DFT results

| crystal | symmetry | functional | theoretical E<sub>g</sub> (direct) [eV] |
|---|---|---|---|
| Lu<sub>2</sub>TaNbO<sub>8</sub> | #71 | r²SCAN | 2.838 |